Calculated properties

We ran r2SCAN ΔSCF on r2SCAN+rVV10 geometries on a Si atom (in Cl4Si2; bonded to 3 Cl and Si, and to N of the surface) of reacted Si2Cl6 (split into Cl4Si2 (on N and Si) and 2 × Cl (on Si)) on clean β-Si3N4(0001) surface (coverage 0.67 per nm²) (remark: not checked against measurements; the surface is metastable, as it has a lower form; other products may be lower) and found that its BE(Si 2p3/2) − BE(Si 2p3/2, Si bonded to 3 Cl and Si in Si2Cl6 gas) is -0.73 eV, its Si 2p3/2 chemical shift in the initial-state approximation, referenced to silicon bonded to 3 Cl and one Si in the free Si2Cl6 molecule is 0.64 eV and its Si 2p3/2 final-state shift vs. Si with 3 Cl and one Si as nearest neighbors in Si2Cl6 vapor is -1.37 eV.
When a Si atom (in H5Si2; bonded to 2 H and Si, and to O of the surface) of reacted Si2H6 (split into H5Si2 (on Hf and O) and H (on Hf)) on clean monoclinic HfO2(001) surface (coverage 0.95 per nm²) is calculated with PBEsol ΔSCF on r2SCAN+rVV10 geometries (remark: not checked against measurements; the surface is metastable, as it has a lower form; other products may be lower), the BE(Si 2p3/2) − BE(Si 2p3/2, Si bonded to 3 H and Si in Si2H6 gas) is 0.36 eV.